Simulation summary

Formula; Space group; Case; Theory; Result
pyrite-type palladium diantimonide; -; on the lattice of AuSb2; DFT-PBEsol; "nearest-neighbor distance averaged over all atoms 2.763 Å; average Pd-site bond length (6 nearest neighbors) 2.763 Å"
tetragonal K2ClF; P4/mmm, No. 123; -; DFT (LDA); volume 23.9 Å^3/atom
trigonal SrGaSiH; P3m1, No. 156; -; PET-OMat-S (machine-learned potential); enthalpy of formation -0.42 eV atom⁻¹
CsCl-type cobalt aluminide; -; +1.6% biaxial strain in the (001) plane, other dimensions held; DFT-PBEsol; "N(E) within ~0.2 eV of E_F 0.455 states/eV per atom; average Fermi velocity 3.074 10⁵ m/s; direction-averaged Drude plasma frequency 3.951 eV; ħω_p,ab 3.982 eV; Drude plasma frequency for light polarized along c 3.888 eV; (ρλ)_avg over directions 16.98 10⁻¹⁶ Ω m²"